First-principles data

Compound; Symmetry; Case; Method; Remark; Result
Ba2PdAuP2; P-6m2; at 4 GPa; GGA-PBEsol; -; "lattice constant a 4.200 Å; lattice constant c 9.024 Å; density 7.709 g/cm³; mean distance to the nearest neighbour 2.703 Å; shortest distance from Ba to its first shell of neighbours 3.260 Å; longest distance from Ba to its first shell of neighbours 3.365 Å"
Hg2Mg4SeTe5; P3m1; [11-20] axis strained uniaxially by +1.6%; r2SCANh; -; calculated band gap 0.7 eV
ordered In0.4Al0.6P0.2As0.8; I-4m2; under +2.4% shear between [001] and [100]; TASK; -; calculated band gap 2.1 eV
Co2TaSi3; P-4m2; -; PET-OMat-S (machine-learned potential); -; volume 14 Å³/atom
RhCu5; R32; -; GGA-PBEsol; -; volume 12 Å³/atom
RuPtAgAl3; Amm2; -; GGA-PBEsol; -; "lowest optical phonon at the zone centre (negative if imaginary) 45.91 cm⁻¹; electron-phonon coupling constant λ 0.604; electrons' mean free path at 300 K 3.535 nm"
K2CaH3F; Immm; (001) in-plane biaxial strain of +0.5%; mBJ; -; calculated smallest direct gap 5.718 eV
BeZnTeSe; Pmc2_1; -; GW (G0W0 from PBE); -; calculated band gap 2.6 eV
Au3In4; Cmmm; -; TPSS; -; calculated band gap 0.0 eV
ordered Mg0.5Zn2.5Y2Mn; I4mm; -; HSE; -; calculated band gap 0.0 eV
Sn2Pb2CGe3; Pmm2; -; GGA-PBEsol; -; volume 26 Å³/atom
InGa5As6; P31m; -; LAK; doubtful: it includes the strain energy of another functional's geometry; formation energy -0.4 eV/atom
RbK2OCl; P4/mbm; -; r²SCAN; -; bulk modulus 21 GPa
HfSn2Te6; P-3m1; (0001) in-plane biaxial strain of +1%; DFT-LDA; -; density of states within about 0.2 eV of the Fermi level 0.381 states/eV per atom
BaMnSn; P4/nmm; -; GGA-PBEsol; -; volume 29 Å³/atom
CaLaAgGa; F-43m; -; HSEsol; -; bulk modulus 52 GPa
Na2ThAs2; P-3m1; -; PET-OMat-S (machine-learned potential); -; "elastic constant C44 26.19 GPa; Poisson's ratio (Hill average) 0.236; longitudinal speed of sound in a polycrystal 3.825 km/s; transverse speed of sound in a polycrystal 2.247 km/s; elastic Debye temperature 247.9 K"
HgTe; F-43m; -2.4% biaxial strain in the (001) plane; SOGGA; -; "energy relative to the unstrained cell 4.897 meV/atom; mean in-plane stress, positive in tension -0.986 GPa"
ordered HgSe0.8Te0.2; R3m; [0001] axis strained uniaxially by +1.2%; Stillinger-Weber (force field); -; volume 29 Å³/atom
SrYAgSe3; Cmcm; -; PET-OMAD-S (machine-learned potential); -; formation energy -1.5 eV/atom
SrTiPd2Al; I-4m2; -; r²SCAN; -; resistivity times mean free path, ρλ (along c) 26.56 10⁻¹⁶ Ω m²
SrYScTe4; P2/m; (001) in-plane biaxial strain of +2.4%; GGA-PBEsol; -; calculated band gap 0.6 eV
Co3PdMn4; Im-3m; -; HSE; doubtful; formation energy -0.2 eV/atom
CsPbBiF6; P312; -; TASK; -; calculated band gap 5.5 eV
Ni3Ge; P6_3/mmc; -; r²SCAN; -; density of states within about 0.2 eV of the Fermi level 0.648 states/eV per atom
KNa2Au3BiSb; R3m; -; WC; -; lowest optical phonon at the zone centre (negative if imaginary) 41.67 cm⁻¹
solid hydrogen peroxide (HO); -; external pressure of 2 GPa; vdW-DF-cx; -; calculated smallest direct gap 4.287 eV
HfWZr2C4; Pmmm; -; GGA-PBEsol; -; formation energy -0.7 eV/atom
cubic Laves phase NaPt2; -; -; r²SCAN; doubtful; density of states within about 0.2 eV of the Fermi level 0.378 states/eV per atom
ordered In0.2Al0.8N; R-3m; (0001) in-plane biaxial strain of +1.6%; GGA-PBEsol; -; volume 9 Å³/atom
NbW2Mo9; Immm; (010)-plane biaxial strain: +1.5%, cell clamped out of plane; GGA-PBEsol; -; "density of states within about 0.4 eV of the Fermi level 0.592 states/eV per atom; energy relative to the unstrained cell 13.34 meV/atom; mean in-plane stress, positive in tension 8.904 GPa"
ordered In0.25Al0.5Ga0.25As0.5Sb0.5; Pm; -; r²SCAN; -; "mean distance from Ga to its 4 nearest neighbours 2.606 Å; mean distance from Al to its 4 nearest neighbours 2.561 Å"